rVV10 gives TiSnS2Se2 (C2/m) (under biaxial strain of -0.8% in the (100) plane) an atomic volume of 23.2 A^3/atom.

r2SCAN gives LaCo2SiN (Cmcm) an atomic volume of 13.8 A^3/atom.

PET-OMat-S (machine-learned potential) predicts that FePd3Ni4 (I4/mmm) has a bulk elastic modulus of 173 GPa.

PBEsol predicts that Mg2ZnO3 (I4/mmm) (-0.5% biaxial strain in the (100) plane) has a static k value of 13.4.

HSE06 predicts that Pb4Sn2S3Se3 (Cm) (-1.5% biaxial strain in the (100) plane) has an atomic volume of 27.4 A^3/atom.

WC predicts that Hf2CSb (P63/mmc) has a N(E) within ~0.2 eV of EF of 0.472 states/eV per atom.

PET-MAD-S 1.6 (machine-learned potential) predicts that V4ZrC4 (I4/m) has a lowest optical phonon frequency at Γ (imaginary shown as negative) of 132.0 cm-1.

PET-OMAD-S (machine-learned potential) gives ZrAuSn (Pnma) an E_form of -0.53 eV atom⁻¹.

HSE06 predicts that K2PbCd2Te4 (C2/m) has a ρ_calc of 5.199 g cm⁻³, a mean NN distance of 3.051 Å, an a-axis lattice constant of 17.29 Å, a length of lattice vector b of 4.630 Å, a cell length c of 8.648 Å and a β (conventional cell) of 109.7 deg.

vdW-DF2 predicts that MoSn2S6 (P-31m) has an E_form of -0.51 eV atom⁻¹.

PBEsol gives Cu3AsS3Se (Cm) (-2.25% biaxial strain in the (010) plane, other dimensions held) a N(E) within ~0.2 eV of EF of 0.169 states/eV per atom, a strain energy of 11.97 meV per atom and an average in-plane stress (tensile positive) of -4.673 GPa.

r2SCAN+D3(BJ) gives Ti3PtS6Se2 (P3m1) (lattice parameters set to Sn3PtS6Se2 values) a computed minimum direct energy gap of 0.381 eV.